DFT results

Compound  Space group  Method  Result
LiCa2CuN2  P42/mnm  r2SCAN  3d orbital population per Cu atom (occupied states) 9.5; centre of gravity of the occupied Cu 3d states with respect to the top of the valence band -2.47 eV; 2p orbital population per N atom (occupied states) 4.8; centre of gravity of the occupied N 2p states with respect to the top of the valence band -1.92 eV
lanthanum nickel germanide LaNi4Ge2  R-3m, rhombohedral  r2SCAN  5d orbital population per La atom (occupied states) 2.2; centre of gravity of the occupied La 5d states with respect to the Fermi energy -2.38 eV; 4f orbital population per La atom (occupied states) 0.2; centre of gravity of the occupied La 4f states with respect to the Fermi energy -1.59 eV; 3d orbital population per Ni atom (occupied states) 8.9; centre of gravity of the occupied Ni 3d states with respect to the Fermi energy -1.88 eV
yttrium scandium silicide YScSi2  Amm2, orthorhombic  r2SCAN  4d orbital population per Y atom (occupied states) 2.3; centre of gravity of the occupied Y 4d states with respect to the Fermi energy -2.35 eV; 3d orbital population per Sc atom (occupied states) 1.9; centre of gravity of the occupied Sc 3d states with respect to the Fermi energy -1.66 eV; 3p orbital population per Si atom (occupied states) 3.0; centre of gravity of the occupied Si 3p states with respect to the Fermi energy -3.18 eV
Pd12Cu6Sn intermetallic  R-3, rhombohedral  r2SCAN  5p orbital population per Sn atom (occupied states) 2.5; centre of gravity of the occupied Sn 5p states with respect to the Fermi energy -4.31 eV
YGa2Sn2 intermetallic  Cmcm, orthorhombic  r2SCAN  4d orbital population per Y atom (occupied states) 2.2; centre of gravity of the occupied Y 4d states with respect to the Fermi energy -2.73 eV; 4s orbital population per Ga atom (occupied states) 1.2; centre of gravity of the occupied Ga 4s states with respect to the Fermi energy -6.01 eV; 4p orbital population per Ga atom (occupied states) 2.0; centre of gravity of the occupied Ga 4p states with respect to the Fermi energy -4.31 eV
Ti2NbIn2 intermetallic  C2/m, monoclinic  r2SCAN  5p orbital population per In atom (occupied states) 2.3; centre of gravity of the occupied In 5p states with respect to the Fermi energy -2.80 eV
Cu3SnSe2S2  C2, monoclinic  r2SCAN  3d orbital population per Cu atom (occupied states) 9.7; centre of gravity of the occupied Cu 3d states with respect to the Fermi energy -2.15 eV; 5s orbital population per Sn atom (occupied states) 1.3; centre of gravity of the occupied Sn 5s states with respect to the Fermi energy -8.37 eV; 5p orbital population per Sn atom (occupied states) 2.0; 4p orbital population per Se atom (occupied states) 4.7
barium platinum arsenide BaPt4As6  C2/c, monoclinic  r2SCAN  4p orbital population per As atom (occupied states) 3.5; centre of gravity of the occupied As 4p states with respect to the top of the valence band -3.69 eV
Ba2BiCuS5  Cmc21  r²SCAN+rVV10  5p orbital population per Ba atom (occupied states) 6.0; centre of gravity of the occupied Ba 5p states with respect to the Fermi energy -11.88 eV; 6s orbital population per Bi atom (occupied states) 1.9; centre of gravity of the occupied Bi 6s states with respect to the Fermi energy -9.91 eV; 6p orbital population per Bi atom (occupied states) 2.2; 3d orbital population per Cu atom (occupied states) 9.4
MgSnGeCl6  P42nm  r²SCAN+rVV10  5s orbital population per Sn atom (occupied states) 2.0; centre of gravity of the occupied Sn 5s states with respect to the top of the valence band -4.65 eV; 5p orbital population per Sn atom (occupied states) 1.3; 4s orbital population per Ge atom (occupied states) 2.0; centre of gravity of the occupied Ge 4s states with respect to the top of the valence band -6.16 eV; 4p orbital population per Ge atom (occupied states) 1.4
trigonal Se  -  r²SCAN+rVV10  4p orbital population per Se atom (occupied states) 4.0; centre of gravity of the occupied Se 4p states with respect to the top of the valence band -3.29 eV
LiCdSBr  P3m1  r²SCAN+rVV10  4d orbital population per Cd atom (occupied states) 10; centre of gravity of the occupied Cd 4d states with respect to the top of the valence band -7.40 eV; 3p orbital population per S atom (occupied states) 5.3; centre of gravity of the occupied S 3p states with respect to the top of the valence band -1.57 eV; 4p orbital population per Br atom (occupied states) 5.7; centre of gravity of the occupied Br 4p states with respect to the top of the valence band -2.52 eV
Sc2NiGeSi  C2/m, monoclinic  r2SCAN  3d orbital population per Sc atom (occupied states) 1.9; centre of gravity of the occupied Sc 3d states with respect to the Fermi energy -2.04 eV; 3d orbital population per Ni atom (occupied states) 8.9; centre of gravity of the occupied Ni 3d states with respect to the Fermi energy -2.33 eV; 4s orbital population per Ge atom (occupied states) 1.4; centre of gravity of the occupied Ge 4s states with respect to the Fermi energy -9.04 eV
ZnTi2(PO4)3  R-3c, rhombohedral  r²SCAN+U  2p orbital population per O atom (occupied states) 5.0; centre of gravity of the occupied O 2p states with respect to the top of the valence band -5.72 eV
C12H8O4  C2/c  r²SCAN+rVV10  2p orbital population per C atom (occupied states) 2.6; centre of gravity of the occupied C 2p states with respect to the top of the valence band -5.28 eV; 1s orbital population per H atom (occupied states) 0.6; centre of gravity of the occupied H 1s states with respect to the top of the valence band -6.47 eV; 2p orbital population per O atom (occupied states) 4.6; centre of gravity of the occupied O 2p states with respect to the top of the valence band -4.72 eV
Rb4AuHCl2  P2/m  r²SCAN+rVV10  4p orbital population per Rb atom (occupied states) 6.0; centre of gravity of the occupied Rb 4p states with respect to the top of the valence band -10.41 eV; 5d orbital population per Au atom (occupied states) 10; centre of gravity of the occupied Au 5d states with respect to the top of the valence band -1.91 eV; 1s orbital population per H atom (occupied states) 1.6; centre of gravity of the occupied H 1s states with respect to the top of the valence band -0.11 eV
palladium thallium selenide Pd3Tl2Se2  R-3m, rhombohedral  r2SCAN  4d orbital population per Pd atom (occupied states) 9.2; centre of gravity of the occupied Pd 4d states with respect to the Fermi energy -2.91 eV; 6s orbital population per Tl atom (occupied states) 1.6; centre of gravity of the occupied Tl 6s states with respect to the Fermi energy -5.75 eV; 6p orbital population per Tl atom (occupied states) 1.4; 4p orbital population per Se atom (occupied states) 4.3
samarium osmium oxide Sm3Os2O10  P-1, triclinic  r2SCAN  5d orbital population per Sm atom (occupied states) 1.1; centre of gravity of the occupied Sm 5d states with respect to the Fermi energy -4.19 eV; 5d orbital population per Os atom (occupied states) 5.2; centre of gravity of the occupied Os 5d states with respect to the Fermi energy -5.56 eV; 2p orbital population per O atom (occupied states) 4.8; centre of gravity of the occupied O 2p states with respect to the Fermi energy -3.76 eV
V2W  Fd-3m  r2SCAN  3d orbital population per V atom (occupied states) 4.0; centre of gravity of the occupied V 3d states with respect to the Fermi energy -1.90 eV; 5d orbital population per W atom (occupied states) 4.9; centre of gravity of the occupied W 5d states with respect to the Fermi energy -2.44 eV
FeCo5Ir6 intermetallic  P2/m, monoclinic  r2SCAN  3d orbital population per Fe atom (occupied states) 6.5; centre of gravity of the occupied Fe 3d states with respect to the Fermi energy -3.52 eV; 3d orbital population per Co atom (occupied states) 7.6; centre of gravity of the occupied Co 3d states with respect to the Fermi energy -2.97 eV; 5d orbital population per Ir atom (occupied states) 8.0; centre of gravity of the occupied Ir 5d states with respect to the Fermi energy -3.48 eV
gold niobium sulfide AuNbS2  P-6m2, hexagonal  r2SCAN  5d orbital population per Au atom (occupied states) 9.6; centre of gravity of the occupied Au 5d states with respect to the Fermi energy -4.11 eV; 4d orbital population per Nb atom (occupied states) 4.2; centre of gravity of the occupied Nb 4d states with respect to the Fermi energy -3.28 eV; 3p orbital population per S atom (occupied states) 4.5; centre of gravity of the occupied S 3p states with respect to the Fermi energy -4.57 eV
palladium copper antimonide Pd6Cu2Sb  C2/m, monoclinic  r2SCAN  4d orbital population per Pd atom (occupied states) 9.4; centre of gravity of the occupied Pd 4d states with respect to the Fermi energy -2.82 eV; 3d orbital population per Cu atom (occupied states) 9.8; centre of gravity of the occupied Cu 3d states with respect to the Fermi energy -2.29 eV; 5s orbital population per Sb atom (occupied states) 1.5; centre of gravity of the occupied Sb 5s states with respect to the Fermi energy -10.66 eV
C6H18AsO6P3S6  P-1, triclinic  r²SCAN+rVV10  4p orbital population per As atom (occupied states) 2.2; centre of gravity of the occupied As 4p states with respect to the top of the valence band -3.46 eV; 3p orbital population per P atom (occupied states) 1.4; centre of gravity of the occupied P 3p states with respect to the top of the valence band -5.24 eV; 2p orbital population per O atom (occupied states) 4.3; centre of gravity of the occupied O 2p states with respect to the top of the valence band -4.58 eV
MgHfPtCu intermetallic  F-43m, cubic  r2SCAN  5d orbital population per Hf atom (occupied states) 3.3; centre of gravity of the occupied Hf 5d states with respect to the Fermi energy -2.78 eV; 5d orbital population per Pt atom (occupied states) 9.0; centre of gravity of the occupied Pt 5d states with respect to the Fermi energy -4.00 eV; 3d orbital population per Cu atom (occupied states) 9.7; centre of gravity of the occupied Cu 3d states with respect to the Fermi energy -3.29 eV
Pd8Bi3Te  Cm  r2SCAN  4d orbital population per Pd atom (occupied states) 9.4; centre of gravity of the occupied Pd 4d states with respect to the Fermi energy -2.83 eV; 6s orbital population per Bi atom (occupied states) 1.8; centre of gravity of the occupied Bi 6s states with respect to the Fermi energy -11.25 eV; 6p orbital population per Bi atom (occupied states) 3.1; centre of gravity of the occupied Bi 6p states with respect to the Fermi energy -3.68 eV
lead technetium fluoride Pb2TcF8  C2/m, monoclinic  r2SCAN  6s orbital population per Pb atom (occupied states) 1.9; centre of gravity of the occupied Pb 6s states with respect to the top of the valence band -5.11 eV; 6p orbital population per Pb atom (occupied states) 0.6; centre of gravity of the occupied Pb 6p states with respect to the top of the valence band -4.24 eV; 4d orbital population per Tc atom (occupied states) 4.5; centre of gravity of the occupied Tc 4d states with respect to the top of the valence band -3.19 eV
C14H12Cl3N5Os  C2/c  r²SCAN+rVV10  1s orbital population per H atom (occupied states) 0.7; centre of gravity of the occupied H 1s states with respect to the top of the valence band -6.37 eV; 3p orbital population per Cl atom (occupied states) 5.5; centre of gravity of the occupied Cl 3p states with respect to the top of the valence band -2.11 eV
cerium palladium germanide Ce3Pd20Ge6  Fm-3m, cubic  r2SCAN  4s orbital population per Ge atom (occupied states) 1.3; centre of gravity of the occupied Ge 4s states with respect to the Fermi energy -9.96 eV; 4p orbital population per Ge atom (occupied states) 2.8; centre of gravity of the occupied Ge 4p states with respect to the Fermi energy -4.16 eV
BaNiRhSn2 intermetallic  I-4m2, tetragonal  r2SCAN  5s orbital population per Sn atom (occupied states) 1.6; centre of gravity of the occupied Sn 5s states with respect to the Fermi energy -7.62 eV; 5p orbital population per Sn atom (occupied states) 3.0; centre of gravity of the occupied Sn 5p states with respect to the Fermi energy -2.70 eV
gadolinium silver silicide GdAg2Si2  I4/mmm, tetragonal  r2SCAN  3p orbital population per Si atom (occupied states) 3.2; centre of gravity of the occupied Si 3p states with respect to the Fermi energy -3.59 eV
lanthanum manganese rhodium phosphide La2Mn3RhP4  P-4m2, tetragonal  r2SCAN  5d orbital population per La atom (occupied states) 2.2; 4f orbital population per La atom (occupied states) 0.2; centre of gravity of the occupied La 4f states with respect to the Fermi energy -2.17 eV; 3d orbital population per Mn atom (occupied states) 5.6; centre of gravity of the occupied Mn 3d states with respect to the Fermi energy -3.38 eV; 4d orbital population per Rh atom (occupied states) 8.4
NaAmNb4O12  I4/mmm  r2SCAN  2p orbital population per O atom (occupied states) 4.9; centre of gravity of the occupied O 2p states with respect to the top of the valence band -3.71 eV